First-principles data

Calculations on Sn₂SeO₅ (No. 114) with LAK (remark: doubtful: it includes the strain energy of another functional's geometry) yield a ΔH_f of -1.16 eV/atom. With DFT (PBEsol), we obtain for La₂SeO₅ (No. 39) (remark: doubtful: it includes the strain energy of another functional's geometry) a ΔH_f of -2.48 eV/atom.